V_O defect in the interface region of Al₂O₃ on GaN(0001), 3.6 Å into the amorphous Al2O3 from interface 1, the Ga face, (0001), of GaN against Al2O3, at a site bonded to 3 Al by r2SCAN (remark: one site in one model; a metastable level in HSE06; a lower structure may be missing; the same calculation in HSE06 missed its lab check) -> +2/+1 CTL relative to the GaN VBM 2.02 eV